Task: estimate the r2SCAN molecular dynamics result for the recoil ejection of F from the surface of reconstructed amorphous HfO2 with F (10.02 eV F recoil perpendicular to and away from the surface, site 1.66 Å below the outermost atom, 2 F–Hf surface bonds, cell area 1.19 nm², 0 K, one run) (remark: a learned potential made the glass).
Answer: restoring force F acting on the recoiling F atom at 55.55 fs 0.50 eV/Å and restoring force F acting on the recoiling F atom at 68.13 fs 0.37 eV/Å